Calculations on aqueous Ge-H bond oxidation with AcOOH as the oxidant in the Ge(SiH3)2F-H cluster used to model SiGe (3 further explicit waters, etchant at 1 mol/L, multistep oxidation) with r2SCAN-D4/SMD//B3LYP-D4 (remark: this method missed its lab check; no saddle was found, so a constrained structure stands in for it) yield a first transition-state free energy referenced to the reactants at infinite separation (germanium–oxygen bond formation, 25 °C) of 27.9 kJ mol⁻¹. Calculations on the aqueous cleavage of the Si-Si bond of SiH-Si at a corner of a ten-atom cage cut from silicon and capped with H, as on a (111) face (a cluster model of silicon) by water (3 further explicit waters, in pure water, associative path) with r2SCAN-D4/SMD//B3LYP-D4 (remark: this method missed its lab check; in ωB97M-V/SMD it lies below a neighboring minimum, so is no barrier from that side) yield a Gibbs energy change at 25 °C on going from the separated reactants to transition state 1 (Si-O formation accompanied by 2 H transfers) of 103.4 kJ mol⁻¹ and a Gibbs free energy change at 25 °C from the separated reactants to the third transition state (2 H transfers) of 110.1 kJ mol⁻¹. Calculations on the aqueous cleavage of the Si-O bond of Si(OSi(OH)3)2F-OSi(OH)3 (a cluster model of SiO2) by F⁻ (3 further explicit waters, etchant at 1 mol/L, associative path) with PBE0-D3(BJ)/SMD//B3LYP-D4 (remark: this method missed its lab check; in ωB97M-V/SMD it lies below a neighboring minimum, so is no barrier from that side) yield a first transition-state free energy referenced to the reactants at infinite separation (silicon–fluorine bond formation, 25 °C) of 20.6 kJ mol⁻¹. Calculations on the aqueous cleavage of the Ge-Si bond of Ge(OH)3-SiH3 (a cluster model of SiGe) by water (3 further explicit waters, in pure water, associative path) with ωB97M-V/SMD//B3LYP-D4 (remark: this method missed its lab check; in ωB97M-V/SMD it lies below a neighboring minimum, so is no barrier from that side) yield a Gibbs energy change at 25 °C on going from the separated reactants to transition state 1 (Ge-O formation accompanied by 2 H transfers) of 83.7 kJ mol⁻¹ and a Gibbs free energy change at 25 °C from the separated reactants to the third transition state (2 H transfers) of 165.6 kJ mol⁻¹.